Computed values

MS0 predicts that ScMo2Al2In2 (Imm2) has a density of states within about 0.4 eV of the Fermi level of 0.489 states/eV per atom and an energy of mixing from ScMo2Al4 and ScMo2In4 in the I4/mmm structure of 26.21 meV/atom. r2SCAN predicts that Al_Ni in NiRu2Mo (P4/mmm, #123) (1 out of 8) has a density of states within about 0.4 eV of the Fermi level of 0.810 states/eV per atom. BLYP gives Ti_Ni^× in Ni2MoTi3 (P4/mmm, #123) (24-atom supercell) a density of states within about 0.4 eV of the Fermi level of 1.154 states/eV per atom. HSE06 predicts that Rh_Sn^× in Sn4Rh (C2/m, #12) (30-atom supercell) has a density of states within about 0.4 eV of the Fermi level of 0.353 states/eV per atom. r2SCAN+rVV10 gives AlV2ScO6 (R3, #146) (remark: doubtful: the run may have ended in a false, metastable or unconverged electronic or spin state) a density of states within about 0.4 eV of the Fermi level of 0.387 states/eV per atom and a largest spin moment on one atom of 1.674 μB. vdW-DF-cx gives In_Ag (8-fold site) in CuAg4Mg5 (P4/mmm, #123) (1 out of 16) a density of states within about 0.4 eV of the Fermi level of 0.281 states/eV per atom. HISS predicts that S_Te (next to 1 Ge and 2 Sb) in a sheet of GeSbTe3 (4.17% S-doped) has a density of states within about 0.4 eV of the Fermi level of 0.406 states/eV per atom. AM05 gives Si_Ga in ordered In0.5Ga0.5S (I4/mcm, #140) (1 out of 8) a density of states within about 0.4 eV of the Fermi level of 0.048 states/eV per atom. HSE06 gives Ba_Sr (site 1 of 2) in Ru2Sr3LiO9 (P-3, #147) (1 out of 9) a density of states within about 0.4 eV of the Fermi level of 0.408 states/eV per atom. optB88-vdW gives Hf_Ni^× in Ni4HfSi2 (P42/mnm, #136) (28-atom supercell) a density of states within about 0.4 eV of the Fermi level of 0.679 states/eV per atom. PBEsol gives Hf2CrN3 (P-3m1) a density of states within about 0.4 eV of the Fermi level of 0.269 states/eV per atom, a spin polarisation near the Fermi level of -32.27 % and a largest spin moment on one atom of 1.831 μB. HSE06 predicts that Cu_Zn^× in ZnCuTi6 (P4/mmm, #123) (32-atom supercell) has a density of states within about 0.4 eV of the Fermi level of 0.933 states/eV per atom. r2SCAN+SOC gives VTa7C8 (P-1, #2) a density of states within about 0.4 eV of the Fermi level of 0.340 states/eV per atom. PBEsol predicts that Pt_Si^× (site 1 of 3) in Pd3PtCa2Si4 (P-4m2, #115) (40-atom supercell) has a density of states within about 0.4 eV of the Fermi level of 0.475 states/eV per atom. HSE06 predicts that Al3Pd7 (P-1, #2) has a density of states within about 0.4 eV of the Fermi level of 0.228 states/eV per atom. PBEsol gives Ni substituting for Cu (next to 3 Al, 3 Co, 1 Cu and 4 Hf) in Hf2CoCu3Al2 (P3m1) (1 in 12) a density of states within about 0.4 eV of the Fermi level of 0.525 states/eV per atom. PBEsol predicts that V_Pd^× (9-fold site) in pašavaite (Pb2Pd3Te2) (28-atom supercell) has a density of states within about 0.4 eV of the Fermi level of 0.360 states/eV per atom. PBEsol predicts that Pt_Fe^× in Ni3Pt3Fe2 (Pmmm, #47) (32-atom supercell) has a density of states within about 0.4 eV of the Fermi level of 0.975 states/eV per atom, a spin polarisation near the Fermi level of -39.20 %, a net spin moment of the cell of 33.96 μB and a largest spin moment on one atom of 3.105 μB. r2SCAN+rVV10 gives In substituting for Pd in SrPd3CuB (P6/mmm) (1 in 18) a density of states within about 0.4 eV of the Fermi level of 0.334 states/eV per atom. HSE06 predicts that Pt7Ge (Fm-3m, #225) has a density of states within about 0.4 eV of the Fermi level of 0.741 states/eV per atom. SOGGA gives TiV7 (R-3m) a density of states within about 0.4 eV of the Fermi level of 1.711 states/eV per atom. optB86b-vdW predicts that Pd8PtTe6 (Pm) (middle pair) has a density of states within about 0.4 eV of the Fermi level of 0.547 states/eV per atom. MS-B86bl predicts that Co3Ni4Al7 (Pm) has a density of states within about 0.4 eV of the Fermi level of 0.517 states/eV per atom. HSE06+D3(BJ) predicts that P_Se (site 4 of 7) in ordered Hf0.4Zr0.6Se1.4Te0.6 (P1, #1) (1 out of 14) has a density of states within about 0.4 eV of the Fermi level of 0.113 states/eV per atom. PBEsol predicts that Sn2Ni4Sm (I4/mcm, #140) has a density of states within about 0.4 eV of the Fermi level of 1.754 states/eV per atom, a spin polarisation near the Fermi level of 60.84 % and a largest spin moment on one atom of 5.540 μB. rVV10 gives Fe_Ni in Ni2PTe2 (P63/mmc, #194) (1 out of 12) a density of states within about 0.4 eV of the Fermi level of 0.657 states/eV per atom. BEEF-vdW gives ZrTi2WC4 (C2/m) a density of states within about 0.4 eV of the Fermi level of 0.323 states/eV per atom. PBEsol gives V_Cu^× in Cu2Ag7 (C2/m, #12) (36-atom supercell) a density of states within about 0.4 eV of the Fermi level of 0.302 states/eV per atom. r2SCAN gives Nb_Ta in Ta2Hf2CN3 (P-3m1, #164) (1 out of 8) a density of states within about 0.4 eV of the Fermi level of 0.298 states/eV per atom. r2SCAN-L gives AlGa5N5As (Cm, #8) a density of states within about 0.4 eV of the Fermi level of 0.039 states/eV per atom. r2SCAN+D3(BJ) predicts that a neutral Pt-on-B antisite in SrCaPt8B2 (P-31m) (36-atom cell) has a density of states within about 0.4 eV of the Fermi level of 0.483 states/eV per atom. HSE06 gives a neutral Cu vacancy in CaAgCu4 (F-43m) (24-atom cell) a density of states within about 0.4 eV of the Fermi level of 0.298 states/eV per atom.